formula & space group & system & theory & remark & result \\
\hline
ordered Mg$_{0.25}$Cd$_{0.75}$Te & Amm2 & - & LC-ωPBE & - & calculated widest gap in the density of states around E$_F$ 6.485 eV; calculated ε(lowest unoccupied) − ε(highest occupied) 6.485 eV \\
tungsten tetrachloride (WCl$_4$) & C2/m & neutral W vacancy (V$_\text{W}$), supercell size: 40 atoms & B3LYP & doubtful & calculated widest gap in the density of states around E$_F$ 0.932 eV; calculated ε(lowest unoccupied) − ε(highest occupied) 0.932 eV \\
neodymium phosphide (NdP) & Fm$\bar{3}$m & La incorporated on the Nd sublattice (La$_\text{Nd}$), 1/16 substitution & GGA-PBEsol & doubtful & total spin magnetic moment of the cell 44.78 μB; largest atomic spin magnetic moment 3.001 μB \\
MnCoSe$_2$ & P$\bar{4}$m2 & - & HSE & doubtful & magnetic moment 0.50 μB/atom \\
Cd$_3$Pb$_2$Sn$_3$S$_8$ & Pmm2 & - & SCAN & doubtful: it includes the strain energy of another functional's geometry & E$_{form}$ -0.52 eV/atom \\
Ta2Cr & I4/mmm & (001) surface, 9.7 Å film & GGA-PBEsol & - & surface energy σ 2.80 J/m2 \\
Ti5Ru6Sb & Immm & neutral Ti vacancy (site 3 of 3), 24-atom cell & r²SCAN & doubtful: the average over energy may be far from the value at the Fermi level itself, and can even change the other way & N(E) within ~0.4 eV of E$_F$ 0.417 states/eV per atom \\
K$_2$NaCdF$_6$ & I4/m & - & GGA-PBEsol & doubtful: the average over energy may be far from the value at the Fermi level itself, and can even change the other way & N(E) within ~0.2 eV of E$_F$ 0.935 states/eV per atom \\
ZrPtSSe$_3$ & Cm & 2D form, 2L & MS-PBEl & - & electron effective mass 0.42 m_0 \\
Y$_2$CS & R$\bar{3}$m & neutral C-on-S antisite (C$_\text{S}$), supercell size: 28 atoms & HSE & - & calculated widest gap in the density of states around E$_F$ 0.204 eV; calculated ε(lowest unoccupied) − ε(highest occupied) 0.000 eV \\
RbIF & - & (101)-oriented film, ca. 8 Å thick, in the ordered crystal's own setting, outermost Rb sites occupied by K & HISS & - & conduction band minimum below the vacuum level 2.44 eV \\
ordered Cs$_{0.5}$K$_{0.5}$O & C2/c & Ba incorporated on the K sublattice (Ba$_\text{K}$), 1/8 substitution & HSE & doubtful: it includes the strain energy of another functional's geometry & substitutional energy -0.33 eV \\
Ta$_4$Ru$_5$Zn & P4/mmm & - & HSE & doubtful: it includes the strain energy of another functional's geometry & E$_{form}$ -0.53 eV/atom \\
Mn$_4$VFeGe$_2$N$_2$ & I422 & - & DFT-LDA & doubtful & magnetic moment 0.91 μB/atom \\
Ca$_3$RhCu & Pmmn & (0 0 1) face, 19.4 Å thick film & r²SCAN & - & mean nearest-neighbor separation 2.758 angstrom; distance between the top and bottom atomic planes of the slab 18.36 angstrom; shortest interatomic distance d$_{min}$ 2.442 angstrom \\
ScMnFeB$_2$ & I$\bar{4}$m2 & - & GGA-PBEsol & - & N(E) within ~0.4 eV of E$_F$ 0.636 states/eV per atom; spin polarization around the Fermi energy 27.06 %; largest atomic spin magnetic moment 1.467 μB \\
BPSe$_4$ & P222 & As incorporated on the Se sublattice (As$_\text{Se}$) (site 1 of 2), 1/32 substitution & DD-r2SCANH & - & calculated ε(lowest unoccupied) − ε(highest occupied) 1.459 eV; total spin magnetic moment of the cell 1 μB; largest atomic spin magnetic moment 0.177 μB \\
Pb$_4$S$_2$SeTe & C2 & - & HSE & - & lattice parameter a 8.757 angstrom; lattice constant b 8.990 angstrom; c lattice constant 7.520 angstrom \\
HfZrTi$_2$N$_4$ & R$\bar{3}$m & - & r²SCAN & - & calculated bandgap energy 0.00 eV \\
SrCdNi$_6$O$_8$ & Pm$\bar{3}$ & - & revTPSS & - & N(E) within ~0.4 eV of E$_F$ 0.392 states/eV per atom \\
Sc$_4$HfAl$_2$ & R$\bar{3}$m & (10$\bar{1}$1) face, 8.2 Å thick film & HISS & - & calculated bandgap energy 0.00 eV \\
VPt3S3Se5 & Cm & sheet, 2 layers & r2SCAN+D3(BJ) & - & calculated bandgap energy 0.28 eV \\
CoTi2S4 & C2/m & (001) surface, 5.1 Å film & r2SCAN+rVV10 & - & N(E) within ~0.2 eV of E$_F$ 0.467 states/eV per atom \\
Ag$_3$Cu$_2$ & I4/mmm & (1 1 0) face, 4.0 Å thick film & GGA-PBEsol & - & calculated bandgap energy 0.00 eV \\